{"formula": "Sn₂NbS₆", "sg": "P-3m1, no. 164", "case": "under 3 GPa", "xc": "GGA-PBEsol", "density of states N(E) averaged over approximately E_F ± 0.2 eV [states/eV per atom]": 0.256}
{"formula": "lithium nitride", "sg": "P6/mmm, no. 191", "case": "-1% uniaxial strain parallel to [0001]", "xc": "PBEsol+D3(BJ)", "theoretical minimum direct band gap [eV]": 1.355}
{"formula": "ordered ScTa₀.₅Nb₀.₅Se₃", "sg": "R3, no. 146", "case": "(0001) in-plane biaxial strain of +1%", "xc": "GGA-PBE", "out-of-plane strain normal to (0001) [%]": -0.810}
{"formula": "ordered Si₀.₅Ge₀.₁₂₅Sn₀.₃₇₅", "sg": "R3m, no. 160", "xc": "GGA-PBEsol", "lattice constant a [angstrom]": 4.124, "unit cell dimension c [angstrom]": 41.18, "density [g/cm3]": 4.445, "mean NN distance [angstrom]": 2.489, "shortest Si–X distance (X in the first shell) [angstrom]": 2.353, "d_max from Si to its first coordination shell [angstrom]": 2.586}
{"formula": "Ni₃Pd₃Mn₂", "sg": "P-4m2, no. 115", "xc": "MACE-MPA-0 (machine-learned potential)", "volume [Å³/atom]": 13.5}
{"formula": "GeTi2SnO6", "sg": "Fm-3m", "xc": "SevenNet-l3i5 (machine-learned potential)", "remark": "without LO-TO splitting", "highest optical phonon frequency at Γ [1/cm]": 854}
{"formula": "Ti4MnTl2", "sg": "I4/mcm", "xc": "GGA-PBE", "max. atomic spin moment m_s [Bohr magnetons]": 0.000}
{"formula": "Co4Pd3Ni", "sg": "Amm2", "case": "-2% biaxial strain in the (001) plane", "xc": "GGA-PBEsol", "density of states N(E) averaged over approximately E_F ± 0.2 eV [states/eV per atom]": 0.984, "spin polarisation near the Fermi level [%]": -70.02, "max. atomic spin moment m_s [Bohr magnetons]": 1.805, "mean in-plane stress σ_∥ (positive = tensile) [GPa]": -7.446}
{"formula": "GaFeLa₂O₆", "sg": "R-3, no. 148", "case": "lattice parameters set to La₂FeAlO₆ values", "xc": "GGA-PBE", "density of states N(E) averaged over approximately E_F ± 0.2 eV [states/eV per atom]": 0.655, "spin polarisation near the Fermi level [%]": -47.47, "max. atomic spin moment m_s [Bohr magnetons]": 2.333}
{"formula": "ordered In₀.₅Ga₁.₅O₃", "sg": "Cm, no. 8", "case": "(001) in-plane biaxial strain of +1%", "xc": "PET-OMAD-S+D3(BJ) (machine-learned potential)", "energy relative to the unstrained structure [meV/atom]": 1.991, "mean in-plane stress σ_∥ (positive = tensile) [GPa]": 2.745}
{"formula": "scandium aluminate", "sg": "R32, no. 155", "case": "under 4 GPa", "xc": "DFT-LDA", "remark": "doubtful", "direction-averaged hole mass m_h (harmonic mean) [m₀]": 1.741}
{"formula": "Sb3AlAs4", "sg": "Pmm2", "xc": "DFT-LDA", "volume [Å³/atom]": 23.6}